- BaY$_{4}$Si$_{5}$O$_{17}$ (P2$_{1}$/m, no. 11): DFT (r2SCAN) formation energy from the elements -3.47 eV/atom